Calculated properties

At the r²SCAN+U level, Ca2CrO4 (space group Pnma) shows a mean atomic volume of 14 Å³ per atom.